First-principles data

At the r2SCAN+rVV10 level, CmOI [P4/nmm] shows an electron affinity EEA of the free-standing monolayer of 3.11 eV, a layer thickness d (between outermost atomic centres) of 6.07 angstrom, a single-layer strain on separation from the parent crystal of 0.0 %, a centre-to-centre layer separation in the crystal of 9.19 angstrom and a closest interlayer contact distance of 4.24 angstrom. At the DFT-HSE06 level, the (10-10) surface of MoN2 [P63/mmc] (ending in Mo over 4 N, from the bulk band edges) shows an electron affinity (EA) of 2.91 eV. At the r2SCAN+rVV10 level, a neutral Te vacancy defect (Vac_Te) in In4Ba5Te4S7 [Imm2] (site 4d at 0 0.09 0.65, Te-rich) shows a defect formation energy without geometry optimisation of 3.00 eV and a change in net magnetic moment of 0.0 μ_B. At the DFT-r2SCAN level, the (111) Co21Mn2B6 surface [Fm-3m] (terminated by 7 Co, with Co beneath) shows a vacuum work function of 4.85 eV.